{"formula": "otherwise uncovered silicon (001) surface with 2×1 periodicity", "case": "reaction SiH2CH3* → SiH2* + CH3* (decomposition of an adsorbed fragment; the group's CH3 moves to a surface Si atom that is bonded to its site, and its Si atom bonds to a surface Si atom that is bonded to its site) at neighbouring atoms of two dimers in one row (Si-SiH2CH3 and Si-H), A = 2.36 nm² per surface cell", "xc": "r2SCAN+rVV10", "remark": "a bare dimer is flat rather than buckled in some state", "TS distance between the C and Si atoms that become bonded [Å]": 2.06, "transition-state interatomic distance of the Si–Si bond made in the reaction [Å]": 2.62, "TS bond length of the Si–C bond that is cleaved [Å]": 2.27, "lower bound on ν_imag at the transition state [cm-1]": 172}
{"formula": "4H-polytype SiC, (000-1) surface with bilayer steps, remaining dangling bonds terminated by H", "case": "reaction C2H2(g) → C2H2* (addition to dangling bonds; one C atom bonds to the bare site) at a bare Si atom at a step's edge, co-adsorbed H on an adjacent Si, slab supercell with 2.62 nm² surface area per side", "xc": "r2SCAN+rVV10", "TS distance between the C and Si atoms that become bonded [Å]": 2.85, "lower bound on ν_imag at the transition state [cm-1]": 164}